First-principles data

At the DFT (r2SCAN) level, zinc blende GaP shows a distance from Ga to P (the 4 nearest P) of 2.37 Å and a stretching force constant between Ga and P (the 4 nearest P) of 6.4 eV/Å².